Crystal & Space group & Method & Atomic volume [A^3/atom] \\
\hline
BaMgCu2Al2 & P-3m1 & r2SCAN-L & 21.4 \\
Ta$_{2}$VC$_{3}$ & P4/nmm & DFT-r2SCAN & 10.5 \\